Computed values

Formula	Symmetry	Theory	Remark	Mixing energy relative to SiO2 and SnO2 in the P6322 structure [meV per atom]
O4 Si1 Sn1	P6_3	r²SCAN-L	doubtful: the cell and its end members may not have kept one structure	9.703